Relaxed structures from a DFT study of these cases:
- N on O's site with added H near the interface of amorphous Al2O3 on amorphous InGa3Zn2O8
- N on O's site near the interface of amorphous Al2O3 on amorphous InGa3Zn2O8

They can include metastable forms and reference structures, such as a clean host or a free molecule. Learned potentials proposed many of the starting structures, and made any amorphous part.

A periodic cell (Al52Ga30HIn10NO157Zn20, charge +3, net moment 1 μB), relaxed in r2SCAN:
271
Lattice="11 0 0 0 11 0 0 0 25.3497" pbc="T T T"
Ga 8.387 3.79 0.187
O 7.883 9.361 0.241
O 0.278 9.887 0.286
In 2.542 3.902 0.426
Zn 7.573 0.31 0.737
Zn 3.605 0.676 0.69
Ga 9.591 9.07 0.944
Ga 5.593 5.197 0.972
O 5.833 7.151 0.957
Ga 3.282 7.286 1.081
O 5.776 3.156 1.215
O 8.931 5.353 1.173
O 3.724 5.464 1.176
In 10.923 6.136 1.199
O 1.438 7.7 1.259
O 9.065 2.71 1.548
O 2.976 2.295 1.688
Zn 0.014 2.85 1.671
O 0.405 0.951 1.756
O 3.297 10.113 1.764
Zn 1.439 9.794 1.907
O 6.304 0.333 2.217
O 8.992 10.513 2.164
O 0.795 4.484 2.342
O 9.857 7.742 2.329
Ga 6.051 2.077 2.636
Zn 8.304 6.379 2.748
O 6.03 5.415 2.845
O 3.903 7.799 2.787
Ga 10.298 0.37 3.137
Ga 5.638 7.24 3.143
Zn 8.775 3.63 3.163
O 7.296 7.936 3.299
Ga 2.808 1.986 3.46
Ga 3.846 9.874 3.487
In 7.292 9.97 3.5
O 0.371 9.821 3.615
O 4.646 2.492 3.889
O 7.309 2.501 3.929
Zn 4.745 4.52 3.882
Ga 10.71 8.065 3.936
Ga 1.28 4.801 4.094
O 0.97 6.717 4.075
O 2.831 0.339 4.166
O 8.89 5.178 4.224
O 10.029 1.838 4.262
Zn 2.857 7.131 4.399
O 5.414 9.819 4.442
O 1.746 2.934 4.586
O 3.134 5.169 4.764
O 8.635 10.704 4.957
O 5.081 7.227 5.111
O 2.956 8.932 5.079
Ga 8.32 1.548 5.177
Zn 1.576 10.324 5.156
Ga 5.453 2.426 5.594
O 5.891 4.231 5.646
O 10.012 8.002 5.622
Zn 10.803 2.825 5.802
O 0.557 4.656 5.87
In 7.903 4.875 6.008
Ga 4.636 8.874 5.981
O 6.697 1.218 6.187
Zn 4.867 5.829 6.317
Zn 10.957 6.401 6.367
O 8.814 2.91 6.46
In 2.465 3.847 6.556
In 9.188 9.638 6.698
O 0.539 10.268 6.737
O 4.023 2.415 6.777
O 4.578 10.451 7.052
N 6.699 6.371 7.172
O 7.165 9.189 7.289
O 9.308 5.814 7.44
Ga 6.36 10.82 7.406
O 0.955 2.459 7.464
H 8.91 6.696 7.48
O 1.437 7.043 7.459
Zn 1.445 0.588 7.804
O 3.827 5.091 7.751
O 4.272 8.05 7.813
Ga 0.868 8.709 7.813
O 8.876 0.307 8.093
In 7.99 2.272 8.398
O 10.102 8.727 8.425
Ga 4.418 1.827 8.463
O 6.132 1.172 8.735
O 7.029 4.194 8.669
Zn 2.968 6.755 8.68
Ga 3.858 9.778 8.722
In 6.202 7.857 8.846
O 3.104 0.685 8.912
Ga 5.28 4.682 9.016
O 2.023 9.465 8.973
Ga 0.318 2.792 9.22
Zn 8.802 5.187 9.339
O 9.565 3.303 9.465
O 0.218 0.927 9.729
O 4.475 3.17 9.736
O 5.491 9.694 9.696
Ga 9.546 0.017 9.821
O 1.642 3.962 9.782
O 4.984 6.254 9.911
O 7.883 7.114 9.867
Ga 9.557 7.918 9.974
O 10.258 6.276 10.295
Zn 1.87 0.049 10.398
Zn 6.272 0.262 10.614
O 8.166 1.076 10.563
O 2.4 6.925 10.688
Ga 3.033 3.29 10.87
O 9.752 9.516 10.967
In 0.891 5.443 11.174
O 3.02 9.847 11.332
O 2.393 1.725 11.553
In 9.117 2.612 11.676
Ga 4.282 6.439 11.684
Zn 7.704 6.331 11.765
O 10.964 3.573 11.928
O 3.479 4.683 12.011
Ga 2.22 8.368 11.957
O 5.273 1.079 12.058
O 8.164 4.494 12.09
O 5.962 7.033 12.296
Zn 3.671 0.179 12.577
O 10.257 1.1 12.815
Ga 1.045 1.521 12.848
Ga 9.813 9.114 12.836
O 8.425 7.883 12.887
O 0.596 8.315 12.937
O 3.445 7.494 13.046
O 0.702 5.638 13.274
Ga 6.155 1.909 13.403
O 1.932 0.03 13.51
Ga 6.659 8.297 13.497
O 8.006 2.161 13.607
O 5.966 3.726 13.632
Al 0.059 4.066 13.656
O 6.535 10.092 13.75
Al 7.806 4.119 13.806
Zn 4.096 4.2 13.755
O 1.272 2.856 14.057
Al 0.727 7.065 14.253
O 9.711 10.039 14.413
Ga 9.425 0.964 14.586
O 9.546 4.069 14.559
O 7.494 5.635 14.756
Al 3.738 7.523 14.87
O 4.203 5.728 15.031
O 5.507 1.395 15.105
O 5.784 7.638 15.074
O 3.387 9.338 15.091
Al 2.011 10.481 15.16
O 2.077 6.818 15.306
O 10.333 7.294 15.266
Al 6.472 10.88 15.301
O 3.286 3.452 15.488
Al 5.885 5.81 15.617
Al 8.784 6.501 15.7
Al 1.46 2.522 15.837
O 8.072 0.392 15.896
O 10.544 1.92 15.87
Al 2.551 5.144 15.884
Al 9.965 9.003 15.905
O 2.309 0.97 16.032
O 0.685 9.656 16.046
O 0.854 4.289 16.131
O 8.302 8.227 16.077
Al 4.798 2.729 16.154
Al 9.879 3.598 16.379
O 5.855 4.143 16.46
O 5.777 9.832 16.513
Al 6.634 8.238 16.72
Al 4.108 9.403 16.725
O 8.164 2.89 16.935
O 9.05 5.21 16.919
O 4.096 7.681 16.974
O 6.739 6.393 17.167
Al 7.378 4.432 17.348
Al 8.055 1.231 17.469
O 4.376 1.964 17.645
O 2.691 5.329 17.628
O 2.943 10.207 17.653
O 1.605 2.523 17.802
Al 1.188 9.625 17.778
Al 2.753 1.037 17.914
Al 2.96 7.005 18.133
O 10.261 9.098 18.128
O 10.374 3.467 18.228
Al 1.253 4.332 18.23
O 6.623 0.645 18.334
O 1.473 7.954 18.251
O 6.951 8.561 18.449
O 9.438 0.808 18.497
O 0.967 0.192 18.616
Al -0.001 1.804 18.576
O 0.207 5.718 18.69
Al 7.335 6.853 18.923
Al 10.817 7.432 18.896
Al 9.534 5.022 18.998
O 7.595 4.781 19.078
O 9.087 6.858 19.142
Al 5.211 1.589 19.188
Al 6.476 10.085 19.358
Al 9.532 10.239 19.361
O 3.481 0.962 19.662
O 4.845 9.352 19.698
O 3.584 6.833 19.752
O 1.993 4.205 20.003
O 6.013 2.935 20.138
O 6.062 6.455 20.098
O 0.539 1.875 20.294
O 8.033 10.067 20.258
Al 1.087 0.13 20.492
Al 6.22 4.718 20.52
O 5.77 0.475 20.618
O 2.257 9.751 20.631
O 9.814 4.619 20.733
Al 3.031 5.475 20.689
O 0.262 7.505 20.705
Al 5.003 7.831 20.676
Al 3.938 10.538 20.682
O 10.558 10.241 20.776
Al 1.452 3.013 21.21
O 4.421 4.65 21.42
Al 6.599 1.82 21.481
Al 0.067 5.691 21.573
Al 1.891 8.238 21.6
O 1.792 6.322 21.704
O 6.319 8.526 21.72
Al 7.68 9.527 21.919
O 8.29 2.278 21.97
O 7.229 4.858 22.048
O 3.69 8.089 21.969
Al 8.846 4.078 22.138
O 2.8 2.404 22.239
O 1.1 0.369 22.294
O 0.641 4.039 22.384
O 4.025 10.885 22.515
Al 10.711 10.16 22.611
Al 4.203 3.399 22.671
O 9.193 9.033 22.723
O 9.904 6.043 22.812
O 7.169 0.037 22.893
O 5.695 2.467 22.855
Al 2.584 0.791 23.055
O 0.918 8.813 23.063
Al 8.491 1.275 23.46
Al 6.659 5.741 23.491
Al 9.321 7.463 23.57
Al 4.296 7.866 23.581
Al 5.46 10.736 23.59
O 5.083 6.346 23.671
O 10.021 0.448 23.876
O 9.352 3.724 23.886
Al 0.115 3.959 24.04
O 7.665 7.085 24.074
O 5.438 9.094 24.266
O 4.097 3.478 24.433
O 2.167 0.528 24.712
O 2.928 7.972 24.705
Al 5.753 2.583 24.771
O 6.723 4.517 24.835
Al 1.107 8.382 24.822
O 5.182 0.85 24.925
O 7.589 1.899 24.866
O 0.988 5.156 24.991
O 10.333 7.69 25.013
O 0.579 2.586 25.06
Al 6.684 8.155 25.133
Al 0.451 0.742 25.212

A periodic cell (Al52Ga30HIn10NO157Zn20, charge +3, net moment 1 μB), relaxed in r2SCAN:
271
Lattice="11 0 0 0 11 0 0 0 25.3497" pbc="T T T"
Ga 8.407 3.797 0.186
O 7.893 9.38 0.253
O 0.286 9.902 0.279
In 2.556 3.922 0.442
Zn 3.613 0.712 0.709
Zn 7.582 0.334 0.754
Ga 9.604 9.079 0.948
Ga 5.615 5.191 0.984
O 5.924 7.152 0.998
Ga 3.263 7.298 1.088
O 5.794 3.164 1.226
O 8.95 5.353 1.181
O 3.749 5.492 1.166
In 10.937 6.15 1.222
O 1.437 7.726 1.253
O 9.086 2.697 1.531
O 0.428 0.962 1.74
O 2.994 2.324 1.719
Zn 0.037 2.861 1.663
O 3.311 10.138 1.77
Zn 1.454 9.81 1.895
O 6.322 0.367 2.246
O 9.004 10.523 2.171
O 0.808 4.486 2.345
O 9.861 7.76 2.343
Ga 6.061 2.113 2.67
Zn 8.327 6.383 2.764
O 3.93 7.822 2.773
O 6.045 5.413 2.859
Ga 10.326 0.381 3.114
Zn 8.809 3.614 3.144
Ga 5.668 7.252 3.079
O 7.318 7.924 3.391
Ga 2.828 2.036 3.497
Ga 3.865 9.9 3.486
In 7.308 9.97 3.496
O 0.394 9.84 3.607
O 4.666 2.559 3.927
Ga 10.749 8.072 3.946
O 7.332 2.527 3.958
Zn 4.761 4.598 3.953
O 1.023 6.749 3.967
Ga 1.26 4.849 4.104
O 2.874 0.376 4.181
O 10.039 1.823 4.25
O 8.933 5.158 4.201
Zn 2.892 7.134 4.406
O 5.429 9.826 4.449
O 1.725 2.954 4.614
O 3.112 5.175 4.764
O 8.617 10.684 4.986
O 5.053 7.22 5.104
O 2.96 8.947 5.074
Zn 1.594 10.358 5.137
Ga 8.339 1.523 5.18
Ga 5.476 2.484 5.626
O 10.068 8.034 5.636
O 5.965 4.29 5.705
Zn 10.855 2.832 5.773
O 0.537 4.716 5.872
In 8.01 4.753 6.005
Ga 4.633 8.885 5.97
O 6.693 1.239 6.188
H 7.226 7.365 6.323
Zn 5.018 5.912 6.444
O 8.875 2.823 6.477
Zn 10.783 6.383 6.532
In 2.472 3.936 6.564
In 9.213 9.639 6.716
O 0.582 10.303 6.733
O 4.035 2.476 6.792
N 6.898 6.655 6.989
O 4.592 10.444 7.059
O 9.164 5.749 7.391
O 7.188 9.217 7.359
Ga 6.372 10.85 7.401
O 0.978 2.514 7.468
O 1.394 7.032 7.468
Zn 1.453 0.649 7.774
O 3.853 5.136 7.771
O 4.344 8.021 7.815
Ga 0.898 8.733 7.783
O 8.851 0.311 8.091
In 7.992 2.276 8.429
Ga 4.404 1.841 8.466
O 10.157 8.843 8.464
O 6.115 1.176 8.744
O 6.998 4.178 8.652
Zn 2.945 6.785 8.679
Ga 3.875 9.791 8.726
O 3.095 0.679 8.892
In 6.211 7.902 8.943
O 2.079 9.398 8.975
Ga 5.269 4.663 9.051
Ga 0.308 2.815 9.215
Zn 8.77 5.235 9.218
O 9.559 3.319 9.479
O 0.221 0.928 9.697
O 5.468 9.711 9.748
Ga 9.554 0.001 9.805
O 4.453 3.162 9.758
O 1.637 3.978 9.79
O 5.037 6.256 9.927
O 7.88 7.141 9.895
Ga 9.565 7.926 9.93
O 10.267 6.281 10.213
Zn 1.857 0.042 10.376
Zn 6.279 0.292 10.63
O 8.175 1.079 10.558
O 2.418 6.916 10.694
Ga 3.011 3.301 10.89
O 9.733 9.511 10.972
In 0.863 5.459 11.162
O 2.998 9.863 11.339
O 2.381 1.722 11.547
In 9.119 2.629 11.669
Ga 4.291 6.441 11.694
Zn 7.715 6.329 11.777
O 10.966 3.586 11.929
O 3.502 4.685 12.02
Ga 2.225 8.369 11.957
O 5.272 1.09 12.075
O 8.167 4.499 12.111
O 5.969 7.046 12.301
Zn 3.664 0.193 12.576
O 10.259 1.114 12.814
Ga 9.811 9.112 12.831
Ga 1.046 1.522 12.855
O 8.433 7.873 12.911
O 0.599 8.316 12.932
O 3.453 7.503 13.05
O 0.701 5.647 13.265
Ga 6.161 1.913 13.42
O 1.934 0.039 13.524
Ga 6.669 8.302 13.509
O 8.013 2.164 13.616
O 5.974 3.728 13.655
Al 0.065 4.073 13.655
Al 7.815 4.12 13.823
Zn 4.106 4.203 13.766
O 6.549 10.097 13.761
O 1.281 2.865 14.057
Al 0.733 7.069 14.25
O 9.719 10.046 14.404
Ga 9.43 0.972 14.585
O 9.557 4.078 14.568
O 7.501 5.636 14.773
Al 3.744 7.528 14.876
O 4.211 5.735 15.039
O 5.517 1.399 15.122
O 5.793 7.643 15.084
O 3.391 9.343 15.099
Al 2.016 10.488 15.171
O 2.082 6.82 15.304
O 10.342 7.3 15.267
Al 6.483 10.884 15.312
O 3.294 3.457 15.497
Al 5.891 5.817 15.63
Al 8.795 6.506 15.705
Al 1.468 2.528 15.84
O 8.085 0.394 15.905
O 10.554 1.926 15.87
Al 2.558 5.15 15.891
Al 9.972 9.011 15.892
O 2.317 0.977 16.042
O 0.862 4.295 16.138
O 8.313 8.234 16.084
O 0.686 9.665 16.056
Al 4.806 2.736 16.165
Al 9.892 3.605 16.385
O 5.861 4.15 16.478
O 5.785 9.836 16.523
Al 6.645 8.245 16.728
Al 4.115 9.408 16.731
O 8.175 2.897 16.938
O 9.062 5.218 16.929
O 4.103 7.686 16.979
O 6.749 6.401 17.179
Al 7.389 4.438 17.356
Al 8.068 1.238 17.476
O 2.7 5.335 17.634
O 4.381 1.969 17.655
O 2.949 10.21 17.66
O 1.613 2.531 17.811
Al 1.191 9.63 17.789
Al 2.759 1.042 17.923
Al 2.97 7.011 18.14
O 10.383 3.473 18.236
Al 1.266 4.338 18.239
O 10.276 9.106 18.153
O 6.634 0.655 18.341
O 1.483 7.958 18.256
O 9.449 0.817 18.508
O 6.964 8.569 18.457
O 0.98 0.201 18.626
Al 0.011 1.812 18.588
O 0.22 5.722 18.706
Al 7.347 6.861 18.93
Al 10.828 7.439 18.905
Al 9.545 5.027 19.007
O 7.606 4.784 19.087
Al 5.218 1.597 19.195
O 9.098 6.862 19.151
Al 6.489 10.094 19.362
Al 9.544 10.248 19.374
O 3.489 0.967 19.672
O 4.861 9.359 19.709
O 3.599 6.84 19.757
O 2.014 4.21 20.009
O 6.017 2.944 20.149
O 6.077 6.464 20.108
O 0.554 1.884 20.306
O 8.042 10.074 20.268
Al 1.104 0.139 20.502
Al 6.233 4.726 20.527
O 5.779 0.484 20.625
O 2.272 9.757 20.64
O 9.824 4.624 20.743
Al 3.046 5.484 20.697
O 0.274 7.515 20.712
Al 5.016 7.837 20.685
Al 3.952 10.545 20.692
O 10.57 10.257 20.787
Al 1.472 3.022 21.218
O 4.435 4.667 21.439
Al 6.604 1.829 21.489
Al 0.082 5.698 21.576
Al 1.905 8.244 21.607
O 1.806 6.331 21.706
O 6.328 8.529 21.738
Al 7.689 9.533 21.928
O 8.296 2.281 21.973
O 3.704 8.089 21.979
Al 8.854 4.075 22.141
O 7.241 4.865 22.057
O 2.819 2.412 22.246
O 1.12 0.376 22.305
O 0.665 4.053 22.388
O 4.042 10.889 22.527
Al 10.724 10.171 22.616
Al 4.215 3.411 22.685
O 9.205 9.044 22.73
O 9.933 6.054 22.825
O 7.177 0.041 22.904
O 5.705 2.475 22.866
Al 2.604 0.8 23.064
O 0.927 8.819 23.066
Al 8.499 1.278 23.464
Al 6.676 5.75 23.502
Al 9.342 7.473 23.573
Al 4.31 7.877 23.593
Al 5.473 10.742 23.609
O 5.107 6.364 23.713
O 10.034 0.463 23.874
O 9.37 3.734 23.885
Al 0.132 3.984 24.042
O 7.687 7.094 24.074
O 5.451 9.1 24.287
O 4.11 3.486 24.448
O 2.186 0.544 24.722
O 2.938 7.986 24.71
Al 5.768 2.59 24.781
O 6.74 4.522 24.842
Al 1.112 8.394 24.821
O 5.195 0.859 24.942
O 7.6 1.908 24.866
O 1.004 5.177 25.004
O 10.341 7.701 25.022
O 0.6 2.604 25.054
Al 6.71 8.162 25.135
Al 0.466 0.759 25.203

A periodic cell (Al52Ga30HIn10NO157Zn20, charge +4), relaxed in r2SCAN:
271
Lattice="11 0 0 0 11 0 0 0 25.3497" pbc="T T T"
Ga 8.47 3.659 0.092
O 7.858 9.307 0.224
In 2.631 3.872 0.26
O 0.365 9.951 0.273
Zn 7.293 0.193 0.652
Zn 3.685 0.726 0.726
Ga 9.615 9.189 0.859
Ga 5.696 5.117 1.034
O 9.006 5.295 1.099
O 3.82 5.439 1.122
O 6.393 6.912 1.079
Ga 3.252 7.218 1.089
O 5.818 3.152 1.216
In 10.953 6.228 1.201
O 1.476 7.756 1.325
O 9.197 2.699 1.517
Zn 0.18 2.9 1.505
O 0.492 1.005 1.703
O 2.968 2.377 1.702
Zn 1.498 9.873 1.899
O 3.357 10.229 1.897
O 9.82 7.83 2.243
O 9 10.537 2.159
O 6.321 0.424 2.34
Zn 8.152 6.634 2.279
O 0.447 4.545 2.501
Ga 6.105 2.188 2.708
O 4.007 7.738 2.716
Zn 9.2 4.039 2.82
Ga 10.31 0.485 3.025
O 5.961 5.297 3.034
Ga 5.674 7.163 3.302
Ga 2.754 2.044 3.469
O 7.311 7.939 3.454
In 7.312 9.97 3.499
O 0.377 9.906 3.588
Ga 3.914 10.033 3.609
O 4.621 2.536 3.907
O 7.408 2.722 3.909
Zn 4.481 4.565 3.941
Ga 10.614 8.192 3.853
O 8.878 5.445 4.017
Ga 1.167 4.858 4.15
O 0.865 6.829 4.127
O 2.868 0.455 4.312
O 10.037 1.769 4.325
Zn 2.794 7.225 4.26
O 1.727 3.031 4.613
O 5.463 9.836 4.555
O 2.958 5.306 4.807
Ga 8.268 1.563 5.127
In 7.482 4.495 5.145
O 5.152 7.142 5.123
O 3.014 8.954 5.059
Zn 1.572 10.317 5.131
O 8.49 10.725 5.056
O 9.939 8.149 5.563
Ga 5.151 2.379 5.695
Zn 10.65 2.888 5.815
O 5.58 4.214 5.829
H 8.396 7.119 5.767
O 0.369 4.721 5.885
Ga 4.696 8.782 6.011
O 6.536 1.261 6.11
Zn 0.006 6.587 6.159
O 8.652 2.976 6.377
N 8.145 6.286 6.364
Zn 4.695 5.938 6.49
In 2.301 3.958 6.651
In 9.184 9.73 6.77
O 0.63 10.288 6.786
O 3.749 2.348 6.87
O 4.557 10.307 7.177
O 8.971 6.14 7.255
Ga 6.327 10.855 7.347
O 1.386 7.019 7.389
O 7.184 9.23 7.441
O 0.805 2.557 7.481
O 4.634 7.672 7.63
Zn 1.394 0.743 7.721
Ga 0.923 8.717 7.804
O 3.655 5.074 7.879
O 8.823 0.426 8.08
In 7.882 2.401 8.346
Ga 4.302 1.844 8.548
O 10.174 8.845 8.465
O 6.04 1.198 8.706
O 6.901 4.28 8.816
Zn 2.907 6.893 8.757
O 2.968 0.642 8.933
O 2.333 8.96 8.903
Ga 3.845 9.923 8.904
In 6.164 7.97 9.034
Ga 5.131 4.702 9.128
Ga 0.205 2.838 9.261
O 9.455 3.32 9.5
O 0.146 0.942 9.697
Ga 9.463 0.041 9.814
O 4.362 3.156 9.819
O 1.543 3.962 9.841
Zn 8.524 5.115 9.757
O 7.826 7.144 9.882
Ga 9.525 7.926 9.922
O 5.409 9.732 9.874
O 4.897 6.314 9.972
O 10.165 6.25 10.203
Zn 1.729 0.169 10.477
O 8.114 1.093 10.592
Zn 6.273 0.348 10.659
O 2.288 6.885 10.767
Ga 2.918 3.33 10.964
O 9.67 9.524 10.952
In 0.74 5.444 11.225
O 2.865 9.894 11.256
O 2.334 1.723 11.582
In 9.121 2.58 11.745
Ga 4.208 6.467 11.755
Zn 7.642 6.421 11.914
Ga 2.136 8.383 11.945
O 10.907 3.593 12.04
O 8.124 4.552 12.011
O 5.21 1.093 12.086
O 3.473 4.696 12.067
O 5.896 7.13 12.314
Zn 3.643 0.137 12.586
O 10.237 1.015 12.809
Ga 9.771 9.173 12.846
Ga 1.014 1.445 12.905
O 8.363 7.963 12.924
O 0.523 8.329 12.922
O 3.404 7.591 13.056
O 0.688 5.658 13.298
Ga 6.128 1.905 13.431
Ga 6.601 8.377 13.544
O 1.932 10.961 13.536
O 7.987 2.156 13.583
O 5.974 3.734 13.606
Al 0.131 4.082 13.848
Al 7.794 4.148 13.779
Zn 4.107 4.184 13.795
O 6.48 10.168 13.786
O 1.344 2.789 14.024
Al 0.7 7.095 14.26
O 9.491 4.048 14.538
O 9.7 10.046 14.454
Ga 9.405 0.955 14.618
O 7.474 5.673 14.724
Al 3.718 7.549 14.891
O 4.191 5.754 15.015
O 5.492 1.435 15.145
O 5.771 7.668 15.104
O 3.413 9.352 15.134
Al 2.026 10.469 15.212
O 2.061 6.861 15.302
O 10.311 7.304 15.272
Al 6.439 10.916 15.361
O 3.28 3.474 15.518
Al 5.873 5.834 15.628
Al 8.762 6.518 15.712
O 10.543 1.933 15.85
Al 1.488 2.536 15.82
O 0.792 4.316 15.827
O 8.053 0.413 15.919
Al 2.498 5.173 15.854
Al 9.971 8.999 15.943
O 2.312 0.978 16.051
O 8.298 8.249 16.096
O 0.691 9.644 16.073
Al 4.784 2.757 16.202
Al 9.852 3.603 16.371
O 5.854 4.166 16.468
O 5.774 9.839 16.562
Al 6.644 8.252 16.747
Al 4.113 9.38 16.779
O 8.159 2.892 16.947
O 9.047 5.21 16.898
O 4.09 7.656 17.003
O 6.76 6.398 17.172
Al 7.389 4.44 17.356
Al 8.059 1.241 17.498
O 2.63 5.32 17.596
O 4.364 1.971 17.682
O 2.939 10.201 17.67
O 1.609 2.59 17.769
Al 1.181 9.606 17.816
Al 2.74 1.032 17.925
O 10.384 3.483 18.223
Al 2.957 6.977 18.171
O 10.292 9.112 18.179
O 1.489 7.943 18.295
O 6.63 0.644 18.354
Al 1.343 4.329 18.414
O 9.451 0.826 18.513
O 6.976 8.559 18.47
O 0.997 0.227 18.601
Al 0.009 1.822 18.578
O 0.263 5.688 18.789
Al 7.376 6.858 18.927
Al 9.574 5.029 19.037
Al 10.861 7.429 19.045
O 7.625 4.749 19.091
O 9.114 6.836 19.118
Al 5.205 1.563 19.208
Al 6.5 10.077 19.377
Al 9.562 10.257 19.386
O 3.482 0.922 19.689
O 4.876 9.321 19.705
O 3.64 6.782 19.766
O 2.169 4.175 20.053
O 6.132 6.448 20.125
O 6.03 2.904 20.155
O 0.613 1.908 20.277
O 8.06 10.05 20.275
Al 1.149 0.145 20.488
Al 6.288 4.7 20.514
O 5.787 0.435 20.627
O 2.267 9.71 20.644
Al 5.052 7.811 20.687
Al 3.94 10.472 20.698
O 9.846 4.692 20.804
Al 3.132 5.484 20.819
O 0.27 7.494 20.776
O 10.582 10.346 20.79
Al 1.556 2.985 21.236
Al 6.648 1.76 21.447
O 4.57 4.674 21.503
Al 0.244 5.765 21.559
Al 1.878 8.113 21.571
O 6.356 8.508 21.769
O 8.349 2.16 21.918
O 1.986 6.244 21.887
Al 7.756 9.466 21.926
O 7.309 4.783 22.04
O 3.757 8.073 21.978
Al 8.887 3.911 22.062
O 2.924 2.363 22.218
O 1.18 0.388 22.301
O 0.743 4.009 22.352
O 4.09 10.835 22.549
Al 4.325 3.333 22.629
Al 10.794 10.146 22.58
O 9.287 8.99 22.706
O 5.787 2.371 22.857
O 7.242 10.959 22.926
Al 2.67 0.776 23.05
O 10.348 5.978 23.077
O 0.991 8.826 23.078
Al 8.549 1.195 23.445
Al 6.786 5.671 23.49
Al 9.522 7.424 23.537
Al 4.338 7.885 23.596
Al 5.534 10.681 23.597
O 9.398 3.693 23.802
O 10.099 0.431 23.863
Al 0.113 4.262 23.94
O 5.335 6.503 23.915
O 7.867 6.992 23.984
O 4.22 3.441 24.389
O 5.48 9.073 24.351
O 2.273 0.606 24.729
Al 5.866 2.574 24.748
O 2.974 7.963 24.741
O 6.796 4.411 24.797
Al 1.168 8.433 24.819
O 7.668 1.857 24.854
O 0.655 2.705 24.946
O 5.329 0.796 24.991
O 10.402 7.766 25.039
Al 6.753 7.979 25.018
Al 0.523 0.817 25.125
O 1.091 5.217 25.102
